Calculated properties

Fe$_{2}$CoPdNi$_{4}$ in Pmmm, No. 47 (under uniaxial strain of -0.75% in the [010] direction) was studied in PBEsol, where its average volume per atom equals 11.2 A^3/atom.

AlB$_{3}$P$_{4}$ in P-43m, No. 215 was studied in LDA (remark: doubtful), where its mean clamped-ion dielectric constant equals 9.978.

Within PBEsol, YAl$_{2}$N$_{3}$ in Cmc2$_{1}$, No. 36 (under uniaxial strain of -2% in the [010] direction) is found to have a hole effective mass (harmonic mean over directions) of 1.195 m_e, an E$_{strain}$ of 2.567 meV atom⁻¹ and a σ (uniaxial, tension positive) of -3.214 GPa.

HfZrTa2O8 in P-4m2 was studied in PBE (remark: doubtful), where its density of states N(E) averaged over approximately E$_{F}$ ± 0.4 eV equals 0.552 states/eV per atom.

Ti$_{2}$CN in Cmmm, No. 65 (+1.2% [001]/[100] shear strain) was studied in r²SCAN, where its density of states N(E) averaged over approximately E$_{F}$ ± 0.4 eV equals 0.307 states/eV per atom, its E$_{strain}$ equals 0.898 meV atom⁻¹ and its shear stress component equals 2.466 GPa.

MgZn$_{3}$O$_{4}$ in R3m, No. 160 (-0.5% biaxial strain parallel to (10-10)) was studied in PBE, where its length of lattice vector c equals 31.79 angstrom, its ρ equals 4.809 g/cm³, its average nearest-neighbor distance ⟨d$_{NN}$⟩ equals 1.994 angstrom, its minimum distance from Mg to its nearest neighbors equals 1.983 angstrom, its maximum first-shell Mg–neighbour separation r$_{max}$ equals 1.987 angstrom and its (10-10) out-of-plane strain equals 0.511 %.

rutile GeO2 in P42/mnm (+1.5% uniaxial strain along [110], other dimensions held) was studied in rigid-ion Morse (force field), where its lowest zone-center optical phonon frequency (negative if imaginary) equals 214.9 1/cm.

SrCaNb$_{2}$O$_{6}$ in Imm2, No. 44 was studied in r²SCAN+rVV10 (remark: doubtful: it includes the strain energy of another functional's geometry), where its heat of formation equals -3.05 eV atom⁻¹.

Within GW (G0W0@PBE), GaAl$_{2}$Sb$_{3}$ in P3m1, No. 156 (at 3 GPa) is found to have a theoretical E$_{g}$ (direct) of 1.265 eV.

Within GFN1-xTB (tight binding), Al$_{4}$P$_{2}$AsSb in Cm, No. 8 (remark: without LO-TO splitting) is found to have a maximum zone-center phonon frequency (no LO-TO splitting) of 415 1/cm.

Pb3CdS4 in Pmmm (+2% biaxial strain in the (001) plane, other dimensions held) was studied in r²SCAN, where its average nearest-neighbor distance ⟨d$_{NN}$⟩ equals 2.896 angstrom, its minimum distance from Cd to its nearest neighbors equals 2.815 angstrom and its maximum first-shell Cd–neighbour separation r$_{max}$ equals 3.003 angstrom.

Within r²SCAN, InAlTe$_{2}$ in R-3m, No. 166 is found to have a density of states N(E) averaged over approximately E$_{F}$ ± 0.2 eV of 0.161 states/eV per atom and a ⟨v$_{F}$⟩ of 7.272 10⁵ m/s.